According to r2SCAN with hybrid band edges, amorphous Ga0.6Hf0.4O1.03N0.44 on SiGe3 (remark: a learned potential made the glass; this method failed its lab check) has a conduction band step from SiGe$_3$ to Ga$_{0.6}$Hf$_{0.4}$O$_{1.03}$N$_{0.44}$ of 0.94 eV and a valence band step from Ga$_{0.6}$Hf$_{0.4}$O$_{1.03}$N$_{0.44}$ to SiGe$_3$ of 2.383 eV.

At the r2SCAN with HSE06 band edges level, Nb on BeTe(001) (remark: this method failed a lab check: a barrier's change between two contacts on one III–V crystal; this method failed a lab check: a barrier's change between two nitrides or other such compounds on Si or Ge) shows an n-type barrier height of 1.90 eV and a p-type barrier height of 0.51 eV.

At the r2SCAN with HSE06 band edges level, the diamond (110)–RuB$_2$ interface (remark: this method failed its lab check) shows an n-type barrier height of 4.52 eV and a p-type barrier height of 0.78 eV.

According to r2SCAN with HSE06 band edges, the diamond (001)–NiSi$_2$ interface (remark: this method failed its lab check) has an n-type barrier height of 4.75 eV and a p-type barrier height of 0.54 eV.

At the r2SCAN+rVV10 with HSE06 band edges level, 1L-GaTe on a Pd (111) electrode (remark: this method failed a lab check: a barrier's change between two contacts, against spectra) shows an n-type barrier height of 0.962 eV and a p-type barrier height of 1.16 eV.

According to r2SCAN+rVV10 with HSE06 band edges, the Ag$_3$Sn (001)/SnSe (100) [Pnma] contact (remark: this method failed a lab check: a barrier's change between two metals on one substrate) has an n-type barrier height of 0.30 eV and a p-type barrier height of 0.68 eV.

According to r2SCAN with HSE06 band edges, the BeTe (110)–ScIn$_3$ interface (remark: this method failed its lab check) has an n-type barrier height of 1.76 eV and a p-type barrier height of 0.64 eV.

According to r2SCAN with HSE06 band edges, the AlGaN$_2$ (000$\bar{1}$)–Hf$_2$Ga interface (remark: this method failed its lab check) has an n-type barrier height of 2.46 eV and a p-type barrier height of 1.73 eV.